Calculated properties

## MnP-type PdSi (Pnma), -3.6% biaxial strain in the (100) plane
HSE06 results
DOS within ~0.2 eV of EF: 0.216 states/eV per atom
strain-induced change in total energy: 37.05 meV/atom
average in-plane stress (tensile positive): -10.09 GPa

## Ni₂BaSi (Pmmn, No. 59)
r²SCAN+rVV10 results
DOS within ~0.2 eV of EF: 0.440 states/eV per atom

## GaCu₂Au₄ (I4/mmm, No. 139)
r²SCAN+D3(BJ) results
DOS within ~0.2 eV of EF: 0.277 states/eV per atom

## Ti2Ir2NiCuAl2 (P-4m2)
optB86b-vdW results
DOS within ~0.2 eV of EF: 0.785 states/eV per atom